Simulation summary

RuRhCo6 in Pmm2, -1% (001) biaxial strain by r²SCAN => net magnetic moment μ 1.42 μB/atom
CuCoAl in P-62m by GGA-PBEsol => net magnetic moment μ 0.19 μB/atom
CoPt4Ge3 in I4/mmm, with the lattice vectors of CoPt4Cu3 by SOGGA => net magnetic moment μ 0.00 μB/atom
YFe2NiGa4 in R-3m by LDA => net magnetic moment μ 0.38 μB/atom
Rb2FeBr5 in I4mm by HSE (remark: not the ground state) => net magnetic moment μ 0.62 μB/atom
Fe2Mn3Pd4 in C2/m by r²SCAN (remark: not the ground state) => net magnetic moment μ 2.23 μB/atom
ZrRuCo4 in F-43m, -2% (001) biaxial strain by GGA-PBEsol => net magnetic moment μ 1.04 μB/atom
GdCoSn2 in Cmmm by GGA-PBEsol => net magnetic moment μ 1.75 μB/atom